Computed values

1. C40 vanadium disilicide (P6_422), -1.6% uniaxial strain along [11-20]: PBE mean density of states in a window of roughly ±0.2 eV centred on EF 0.592 states/eV per atom, E(ε) − E(0) 3.909 meV atom⁻¹, longitudinal stress in uniaxial tension (+) or compression (−) -6.019 GPa
2. ordered Hg0.5Zn0.5S (P4/mmm): PBE+D3(BJ) mean density of states in a window of roughly ±0.2 eV centred on EF 0.265 states/eV per atom, mean Fermi speed 6.537 10⁵ m/s